Computed values

bilayer of WSSe (S-W-Se from the bottom) on WSSe (Se-W-S from the bottom) sliding from AbA BcB to AbA CaC stacking, at -4% biaxial strain, sites lettered from the bottom, anions in capitals by optB86b-vdW (remark: not checked against measurements; sensitive to the choice of valence shells) -> interlayer binding energy 25.58 meV/Å², sliding barrier 13.58 meV per unit cell, sliding barrier per area 1.629 meV/Å², peak interlayer shear stress 460 MPa
monolayer WSe₂ sandwiched between two MoSe₂ monolayers in AbA BcB CbC registry (lettered from the bottom), sites lettered from the bottom, anions in capitals, strained to a common lattice by optB86b-vdW (remark: not checked against measurements; sensitive to the choice of valence shells) -> interlayer binding energy (per interface) 25.01 meV/Å²